Compound & Case & Method & Remark & Work function Φ of the uncoated substrate [eV] \\
\hline
clean ZrN(100) & ordered monolayer of the amine C6H7N (R-NH2 → RNH2*, R = phenyl), packing density 3.82 molecules/nm², 2 per supercell & optB88-vdW on rev-vdW-DF2 geometries & not checked against measurements; noisy by about 0.05 eV & 2.71 \\
(0001) face of bare titanium & ordered monolayer of the phosphonic acid C12H27O3P (R-PO(OH)2 → RPO3H* + ½ H2, R = dodecyl), packing density 3.85 molecules/nm², 2 per supercell & optB88-vdW on rev-vdW-DF2 geometries & not checked against measurements; r2SCAN+rVV10's magnetism here may be an artefact; noisy by about 0.05 eV & 4.58 \\
clean RuO$_2$(110) & ordered monolayer of the amine C12H27N (R-NH2 → RNH2*, R = dodecyl), packing density 5.1 molecules/nm², 2 per supercell & rev-vdW-DF2 & not checked against measurements; r2SCAN+rVV10's magnetism here may be an artefact & 5.69 \\
bare Al(111) & ordered monolayer of the sulfonic acid C12H26O3S (R-SO3H → RSO3* + ½ H2, R = dodecyl), 4.15 molecules per nm², 2 per cell & optB88-vdW on rev-vdW-DF2 geometries & not checked against measurements; noisy by about 0.05 eV & 4.21 \\
(111) face of bare platinum & ordered monolayer of the carboxylic acid C5H10O2 (R-COOH → RCOO* + ½ H2, R = butyl), packing density 4.28 molecules/nm², 2 per supercell & optB88-vdW on rev-vdW-DF2 geometries & not checked against measurements; noisy by about 0.05 eV & 5.99 \\
bare β-Mo$_2$N(001) & ordered monolayer of the thiol C12H26S (R-SH → RS* + ½ H2, R = dodecyl), packing density 5.54 molecules/nm², 1 per supercell & r2SCAN+rVV10 on rev-vdW-DF2 geometries & not checked against measurements; r2SCAN+rVV10's magnetism here may be an artefact & 3.81 \\
(111) face of bare iridium & ordered monolayer of the carboxylic acid C12H24O2 (R-COOH → RCOO* + ½ H2, R = undecyl), packing density 5.24 molecules/nm², 1 per supercell & rev-vdW-DF2 & not checked against measurements & 5.79 \\
(111) face of bare rhodium & ordered monolayer of the phosphonic acid C7H9O3P (R-PO(OH)2 → RPO3H* + ½ H2, R = benzyl), packing density 4.6 molecules/nm², 2 per supercell & optB88-vdW on rev-vdW-DF2 geometries & not checked against measurements; noisy by about 0.05 eV & 5.46 \\
bare Co(0001) & ordered monolayer of the carboxylic acid C7HF5O2 (R-COOH → RCOO* + ½ H2, R = pentafluorophenyl), 2.72 molecules per nm², 1 per cell & optB88-vdW on rev-vdW-DF2 geometries & not checked against measurements; noisy by about 0.05 eV & 5.23 \\
(110) face of bare copper & ordered monolayer of the thiol C18H38S (R-SH → RS* + ½ H2, R = octadecyl), packing density 3.72 molecules/nm², 1 per supercell & optB88-vdW on rev-vdW-DF2 geometries & not checked against measurements; noisy by about 0.05 eV & 4.76 \\
(110) face of bare tungsten & ordered monolayer of the carboxylic acid C7H5F9O2 (R-COOH → RCOO* + ½ H2, R = 1H,1H,2H,2H-perfluorohexyl), packing density 3.54 molecules/nm², 1 per supercell & rev-vdW-DF2 & not checked against measurements & 5.11 \\
clean NiAl(110) & ordered monolayer of the amine C10H6F17N (R-NH2 → RNH2*, R = 1H,1H,2H,2H-perfluorodecyl), packing density 2.89 molecules/nm², 1 per supercell & optB88-vdW on rev-vdW-DF2 geometries & not checked against measurements; noisy by about 0.05 eV & 4.90 \\
(111) face of bare silver & ordered monolayer of the carboxylic acid C7H5F9O2 (R-COOH → RCOO* + ½ H2, R = 1H,1H,2H,2H-perfluorohexyl), packing density 2.32 molecules/nm², 1 per supercell & optB88-vdW on rev-vdW-DF2 geometries & not checked against measurements; noisy by about 0.05 eV & 4.79 \\
(110) face of bare tantalum & ordered monolayer of the sulfonic acid C12H26O3S (R-SO3H → RSO3* + ½ H2, R = dodecyl), packing density 3.72 molecules/nm², 2 per supercell & optB88-vdW on rev-vdW-DF2 geometries & not checked against measurements; noisy by about 0.05 eV & 4.99 \\
clean θ-TaN(0001) (Ta-terminated) & ordered monolayer of the carboxylic acid C7H6O2 (R-COOH → RCOO* + ½ H2, R = phenyl), packing density 3.84 molecules/nm², 2 per supercell & optB88-vdW on rev-vdW-DF2 geometries & not checked against measurements; noisy by about 0.05 eV & 5.26 \\
clean RuAl(110) & ordered monolayer of the sulfonic acid C12H26O3S (R-SO3H → RSO3* + ½ H2, R = dodecyl), packing density 3.19 molecules/nm², 2 per supercell & optB88-vdW on rev-vdW-DF2 geometries & not checked against measurements; r2SCAN+rVV10's magnetism here may be an artefact; noisy by about 0.05 eV & 4.92 \\